Simulation summary

Q: What does ωB97X-D3(BJ) give for the gas-phase abstraction Ir(EtCp)(cod) + CH3 → Ir(cyclo[CH2CH2CHCHCH2CHCHCH])(EtCp) + CH4 (cod: 1,5-cyclooctadiene)?
A: The first reactant's reacting C–H bond length is 1.10 Å, the Mayer bond order (MBO) of the reactive C–H bond in the first reactant is 0.94, the Hirshfeld charge q_Ir in reactant 1 is 0.19 e and the net atomic charge on the first reactant's reaction-site C from Hirshfeld population analysis is -0.08 e.

Task: estimate the ωB97X-D3(BJ) result for the gas-phase abstraction Cu(iPr-amd) + H → Cu(CH3CH(CH2)NC(CH3)NCH(CH3)CH3) + H2 (iPr-amd: N,N'-diisopropylacetamidinate).
Answer: first reactant's reacting C–H bond length 1.10 Å, Mayer bond order (MBO) of the reactive C–H bond in the first reactant 0.97, Hirshfeld charge q_Cu in reactant 1 0.36 e and net atomic charge on the first reactant's reaction-site C from Hirshfeld population analysis -0.13 e

Q: What does ωB97X-D3(BJ) give for the transition state of the gas-phase abstraction Ir(EtCp)(cod) + H → Ir(cyclo[CH2CH2CHCHCH2CHCHCH])(EtCp) + H2 (doublet path; cod: 1,5-cyclooctadiene)?
A: The C-H distance (breaking bond) is 1.30 Å, the bond order (Mayer) of the C–H bond undergoing cleavage is 0.53, the forming H–H bond length is 1.00 Å and the Mayer bond order of the forming H-H bond is 0.43.

Task: estimate the ωB97X-D3(BJ) result for gaseous CHCl2Br⁻ (doublet, in loosely held pieces, anion of: bromodichloromethane).
Answer: interatomic distance d(C-H) 1.097 Å, shortest C–Cl interatomic distance 1.706 Å and interatomic distance d(C-Br) 3.518 Å

Task: estimate the ωB97X-D3(BJ) result for the gas-phase abstraction Ir(EtCp)(cod) + OH → Ir(cyclo[CH2CH2CHCHCH2CHCHCH])(EtCp) + H2O (cod: 1,5-cyclooctadiene).
Answer: first reactant's reacting C–H bond length 1.10 Å, Mayer bond order (MBO) of the reactive C–H bond in the first reactant 0.94, Hirshfeld charge q_Ir in reactant 1 0.19 e and net atomic charge on the first reactant's reaction-site C from Hirshfeld population analysis -0.08 e

Q: What does ωB97X-D3(BJ) give for gaseous CHF2 (name: difluoromethyl radical)?
A: The interatomic distance d(C-H) is 1.091 Å, the distance from central C to ligand F is 1.328 Å, the F-C-F bond angle is 111 ° and the angle F-C-H is 114 °.

Q: What does ωB97X-D3(BJ) give for an intermediate of the gas-phase oxidative addition Ru(dmbd)(CO)2 + CH4 → RuH(dmbd)(CH3)(CO)2 (singlet, with both the old and the new bonds; dmbd: 2,3-dimethylbutadiene)?
A: The C–H distance (bond broken in the reaction) is 1.12 Å, the C–H Mayer BO (bond cleaved in the reaction) is 0.87, the separation of the ruthenium and carbon atoms between which the reaction forms a bond is 2.70 Å, the Mayer bond order of the Ru–C bond formed in the reaction is 0.19, the separation of the ruthenium and hydrogen atoms between which the reaction forms a bond is 2.03 Å and the Mayer bond order of the Ru–H bond formed in the reaction is 0.13.

Task: estimate the ωB97X-D3(BJ) result for the reactant complex of the gas-phase abstraction Ru(PhEt)(chd) + CH3 → Ru(cyclo[C(CHCH3)CHCHCHCHCH])(chd) + CH4 (doublet; PhEt: ethylbenzene, chd: 1,3-cyclohexadiene).
Answer: C–H distance (bond broken in the reaction) 1.10 Å, C–H Mayer BO (bond cleaved in the reaction) 0.94, separation of the carbon and hydrogen atoms between which the reaction forms a bond 2.82 Å and Mayer bond order of the C–H bond formed in the reaction 0.02

Q: What does ωB97X-D3(BJ) give for the activated complex of the bimolecular gas-phase abstraction in which Al(C2H5)3 and CH3 react to form Al(C2H4)(C2H5)2 and CH4 (doublet path)?
A: The C-H distance (breaking bond) is 1.29 Å, the bond order (Mayer) of the C–H bond undergoing cleavage is 0.58, the r(C–H) for the bond being formed is 1.44 Å and the Mayer bond order of the forming C-H bond is 0.43.

Task: estimate the PBE0-D3(BJ) result for gaseous CH2CO.
Answer: carbon-hydrogen bond length 1.08 Å, C-C distance 1.31 Å and carbon-oxygen bond length 1.16 Å

Task: estimate the ωB97X-D3(BJ) result for the transition state of the gas-phase abstraction Ru(EtCp)2 + CH3 → Ru(cyclo[C(CHCH3)CHCHCHCH])(EtCp) + CH4 (doublet path).
Answer: C-H distance (breaking bond) 1.29 Å, bond order (Mayer) of the C–H bond undergoing cleavage 0.54, r(C–H) for the bond being formed 1.41 Å and Mayer bond order of the forming C-H bond 0.50

Q: What does ωB97X-D3(BJ) give for the formation of MoH(CH3)(CO)5 from Mo(CO)5 and CH4 by gas-phase oxidative addition?
A: The carbon–hydrogen distance across the broken bond in the product is 3.82 Å, the BO_Mayer(C–H) of the broken bond in the product is 0.00, the length of the newly formed Mo–C bond in the product is 2.29 Å, the Mayer bond order of the product's new molybdenum–carbon bond is 0.94, the length of the newly formed Mo–H bond in the product is 1.71 Å and the Mayer bond order of the product's new molybdenum–hydrogen bond is 0.70.